At the GGA-PBEsol level, tetragonal LaIrGa5 [P4/mmm] shows a density of states within about 0.2 eV of the Fermi level of 0.309 states/eV per atom.
At the vdW-DF-cx level, rhombohedral ZnPbH6 [R-3m] (keeping the NiPbH6 lattice) shows a density of states within about 0.2 eV of the Fermi level of 0.180 states/eV per atom.
At the mBEEF level, HfNb3CN2 [Imm2] shows a density of states within about 0.2 eV of the Fermi level of 0.425 states/eV per atom.
According to HSE, cubic Cu4GeSb3 [Pm-3m] (remark: doubtful) has a density of states within about 0.2 eV of the Fermi level of 0.369 states/eV per atom.
At the TM level, PbO2 [C2/m] shows a density of states within about 0.2 eV of the Fermi level of 0.154 states/eV per atom.
According to r²SCAN, tetragonal LaSb [P4/mmm] (keeping the PuSb lattice) has a density of states within about 0.2 eV of the Fermi level of 0.849 states/eV per atom and a mean Fermi velocity of 3.401 10⁵ m/s.
According to GGA-PBEsol, orthorhombic TaMoPt4 [Pmmm] (keeping the VMoPt4 lattice) has a density of states within about 0.2 eV of the Fermi level of 0.545 states/eV per atom.
According to HSE12s+SOC, orthorhombic Zn2GaMg [Pmma] (uniaxial [001] strain of -1%) has a density of states within about 0.2 eV of the Fermi level of 0.271 states/eV per atom.
According to GGA-PBEsol, PdNi4In [P-6m2] has a density of states within about 0.2 eV of the Fermi level of 1.447 states/eV per atom, a spin polarisation near the Fermi level of -42.77 % and a largest spin moment on one atom of 0.349 μB.
According to LDA+SOC, fluorite-type PtSn2 (+1.5% (111) biaxial strain) has a density of states within about 0.2 eV of the Fermi level of 0.390 states/eV per atom and a mean Fermi velocity of 7.965 10⁵ m/s.
At the optB88-vdW level, tetragonal YFeIrSi2 [I-4m2] (-1% (001) biaxial strain) shows a density of states within about 0.2 eV of the Fermi level of 0.467 states/eV per atom.
At the HSE level, rhombohedral SrNiCuZn [R3m] shows a density of states within about 0.2 eV of the Fermi level of 0.374 states/eV per atom and a mean Fermi velocity of 6.581 10⁵ m/s.